Computed values

Compound	Symmetry	System	Method	Remark	Result
Ru + I dissociation channel of the isolated RuI molecule	-	-	CCSD(T)//ωB97X-D3(BJ)	not checked against measurements; includes a large, rough spin-orbit shift; an atom's spin-orbit lowering may be too small	bond dissociation energy at 0 K 2.56 eV
rutile tin dioxide	P4_2/mnm, tetragonal	N-for-O substitution, charge +3, spin 1, about C1 symmetry, nucleus: O with 3 Sn at 2.05 to 2.09 Å, 2.55 Å from the atom with the most spin	HSE06	this charge is never the stable one	principal ¹⁷O hyperfine value (smallest in size) -3.22 MHz; principal ¹⁷O hyperfine value (middle in size) -3.76 MHz; principal ¹⁷O hyperfine value (largest in size) -17.2 MHz; core-polarization part of the isotropic ¹⁷O hyperfine coupling 3.61 MHz
monoclinic HfO2, space group P21/c, with Si substituted on 6.25% of the cation sublattice	-	coherent with the (111) plane of the polar phase at -1% biaxial strain, in its own most stable orientation, one SQS supercell (Hf30Si2O64)	PBEsol	not checked against measurements; the monoclinic phase is strongly distorted	energy relative to the polar Pca21 film -16.5 meV per formula unit
Ru-on-Ru(10-15) thermal ALD with a Ru(Cp)2 pulse followed by O2 and then H2	-	doses: 10 Pa for 2 s then 100 Pa for 10 s then 100 Pa for 10 s, with 5 s purges	a mean-field microkinetic model on RPBE//rev-vdW-DF2 (worse than guessing on published processes)	this model missed its lab check; every site acts as a step edge in the model; the precursor already loosens a ligand as it lands; the model has no sink for the precursor's carbon, so any that stays limits growth; etching; that may be false, as this functional puts deposition too far uphill; etching may be this functional's error	net Ru growth per cycle (300 °C) -190 atoms/nm²